DFT results

At the r2SCAN level, Nb2Ti2BiSb (I4mm) shows a N(E) within ~0.2 eV of EF of 0.700 states/eV per atom, a Voigt–Reuss–Hill shear modulus of 30.12 GPa, a polycrystalline Young's modulus (Hill) of 82.02 GPa, a stiffness matrix element C11 of 118.9 GPa, a stiffness matrix element C12 of 67.07 GPa and a stiffness matrix element C13 of 88.08 GPa.